Calculations on zinc-blende CdS in F-43m (+1% uniaxial strain along [111]) with PBE yield a softest optical mode frequency at q = 0 (negative if unstable) of 215.6 1/cm.

With PET-OMat-S (machine-learned potential), we obtain for MnFe2 in Fmmm a softest optical mode frequency at q = 0 (negative if unstable) of 122.1 1/cm.

Calculations on LaScB2S6 in R-3 with PET-OMat-S+D3(BJ) (machine-learned potential) yield a softest optical mode frequency at q = 0 (negative if unstable) of -60.90 1/cm.

With PBE, we obtain for rhombohedral ZnGeCl6 in #148 a softest optical mode frequency at q = 0 (negative if unstable) of 29.34 1/cm, a ⟨ε∞⟩ of 4.737 and a mean long-wavelength refractive index of 2.176.

With PET-OMat-S+D3(BJ) (machine-learned potential), we obtain for rhombohedral perovskite LAO ((0001) plane strained biaxially by +3%, remaining dimensions unchanged) a softest optical mode frequency at q = 0 (negative if unstable) of -25.54 1/cm.

Calculations on gallium-I with PBEsol yield a softest optical mode frequency at q = 0 (negative if unstable) of 74.08 1/cm.

With PBE, we obtain for Al4P2AsSb in R3m (on the lattice of Ga4P2AsSb) a softest optical mode frequency at q = 0 (negative if unstable) of 50.85 1/cm.

With r2SCAN, we obtain for hexagonal Laves phase TaCr2 (20 GPa) a softest optical mode frequency at q = 0 (negative if unstable) of 92.87 1/cm.